Calculated properties

crystal, symmetry, method, remark, mixing energy relative to Cs2Pb2Cl5Br and Cs2Pb2I5Br in the Amm2 structure [meV per atom]
orthorhombic Cs2Pb2I4ClBr, Amm2, LDA, doubtful: it includes the strain energy of another functional's geometry, 8.318
orthorhombic Cs2Pb2I3Cl2Br, Amm2, r²SCAN+SOC, doubtful: the cell and its end members may not have kept one structure, 7.785